Computed values

Formula, System, Functional, Remark, Result
indium-doped 3C-SiC (F-43m) with [In_Si] = 4.5×10²⁰ cm⁻³ (0.926% of that sublattice), "periodically doped with neutral impurities, r2SCAN cell parameters from before doping, excluding SOC", LAK on r²SCAN geometries, not checked against measurements, calculated band gap of the undoped host 2.135 eV
R3m InGaZnO4 with 25% of the In atoms replaced by Nb (3.1×10²¹ cm⁻³), "crystal with Ga and Zn in separate layers, periodic array of neutral dopants, at the undoped r2SCAN lattice, site symmetry 3m, no spin-orbit coupling", HSE06 on r²SCAN geometries, not checked against measurements, calculated band gap of the undoped host 2.996 eV
"In2O3:Al (Ia-3, [Al] = 4.8×10²⁰ cm⁻³, 1.56% of In sites)", "periodically repeated neutral dopants, site with 6 O neighbors and point symmetry -3, r2SCAN lattice constants of the pristine host, no SOC", r2SCAN meta-GGA, not checked against measurements, calculated band gap of the undoped host 1.647 eV
"heavily boron-doped 3C-SiC (F-43m, doping concentration 1.8×10²¹ cm⁻³, 3.7% Si-site substitution)", "periodically doped with neutral impurities, r2SCAN cell parameters from before doping, excluding SOC", LAK on r²SCAN geometries, not checked against measurements, calculated band gap of the undoped host 2.132 eV
"Br-doped SnO2 (P42/mnm, 2.08% of O sites substituted, 1.1×10²¹ cm⁻³)", "periodic array of neutral dopants, at the undoped r2SCAN lattice, site symmetry m, no spin-orbit coupling", HSE06 on r²SCAN geometries, not checked against measurements, calculated band gap of the undoped host 2.828 eV
R3m InGaZnO4 with 25% of the Ga atoms replaced by Si (3.1×10²¹ cm⁻³), "Ga and Zn on separate crystal planes, periodically arranged neutral dopants, cell fixed to the undoped r2SCAN one, spin-orbit interaction omitted", LAK on r²SCAN geometries, not checked against measurements, calculated band gap of the undoped host 1.981 eV
4H-SiC (P63mc) with a substitutional Al concentration of 3.0×10²¹/cm³ (6.25% of C lattice sites), "uncharged dopants in a regular array, each on a hexagonal site next to 4 silicon atoms, r2SCAN lattice as before doping, 3m symmetry at the dopant, SOC ignored", TASK on r²SCAN geometries, not checked against measurements, calculated band gap of the undoped host 2.955 eV
β-Ga2O3:Ce (C2/m) with [Ce] = 3.2×10²¹ cm⁻³ (8.33% of the Ga sites), "neutral dopant in a periodic supercell, site coordinated by 6 O, undoped r2SCAN lattice parameters, without SOC", r2SCAN meta-GGA, not checked against measurements, calculated band gap of the undoped host 2.965 eV
4H-SiC (P63mc) with a substitutional N concentration of 1.3×10²¹/cm³ (2.78% of Si lattice sites), "periodically repeated neutral dopants, k site coordinated by 4 C, r2SCAN lattice constants of the pristine host, site symmetry m, no SOC", LAK on r²SCAN geometries, not checked against measurements, calculated band gap of the undoped host 3.008 eV
4H-SiC (P63mc) at a substitutional Te doping level of 7.6×10²⁰/cm³ (1.56% of Si lattice sites), "uncharged dopants in a regular array, each on a hexagonal site next to 4 carbon atoms, r2SCAN lattice as before doping, 3m symmetry at the dopant, SOC ignored", LAK on r²SCAN geometries, not checked against measurements, calculated band gap of the undoped host 3.008 eV
P42/mnm SnO2 containing 8.6×10²⁰ Ce atoms/cm³ in place of 3.12% of the Sn atoms, "periodically doped with neutral impurities, r2SCAN cell parameters from before doping, excluding SOC", LAK on r²SCAN geometries, not checked against measurements, calculated band gap of the undoped host 2.192 eV; calculated gap between the doped cell's filled and empty bands (at the sampled k-points) 2.379 eV
heavily C-doped Si3Ge (P-4m2) with 3.12% substitution on the Ge sublattice (3.8×10²⁰ cm⁻³), "ordered alloy, periodically repeated neutral dopants, lattice constants fixed at the undoped r2SCAN values, no SOC", TASK on r²SCAN geometries, not checked against measurements, calculated band gap of the undoped host 0.756 eV; calculated gap between the doped cell's filled and empty bands (at the sampled k-points) 0.749 eV